Calculated properties

| Formula | Space group | Functional | Average Na-site bond length (first coordination sphere) [Å] |
|---|---|---|---|
| K2Na3Br5 | C2/m | DFT (r2SCAN) | 2.924 |
| NaH3NBr | P21 | DFT-PBEsol | 2.374 |